RPBE gives interstitial Cu at the Σ5 (310)[001] symmetric tilt grain boundary in rock-salt TiN (one solute atom per 0.57 nm²) (remark: not checked against measurements) a ground-state-site segregation energy from an interstitial site in bulk TiN (negative if energetically favourable) of -5.35 eV.